Computed values

With HSE06, we obtain for Ga-site Si neighboring an O vacancy defect (Si_{Ga}–v_{O}) in InGaZnO4 [P2/m] (modeled as an ordered alloy) a transition level above valence band (+3/+1) of 2.25 eV and a transition level below conduction band (+3/+1) of 0.73 eV.

With r2SCAN, we obtain for a neutral Ta vacancy in ferroelectric LiTaO3 [R3c] (Ta-rich) a formation energy of 15.31 eV.

With r2SCAN+rVV10 with HSE06 band edges, we obtain for an As-on-Se antisite defect (As_{Se}) in Ag3AsSe4 [Pmn2_1] (at (0, 0.81, 0.05) on Wyckoff site 2a, growth optimized to form this defect) (remark: further charges may be stable) a formation energy with Fermi level at valence band top (charge 0) of 1.36 eV and a formation energy with Fermi level at valence band top (charge -1) of 1.73 eV.

Calculations on a F vacancy defect (v_{F}) in scheelite-type CaZnF4 with HSE06 yield a transition level above valence band (+1/-1) of 5.97 eV and a transition level below conduction band (+1/-1) of 1.78 eV.